Computed values

tetragonal NiPO4 (No. 109) by r2SCAN => total magnetic moment per atom 0.17 μB/atom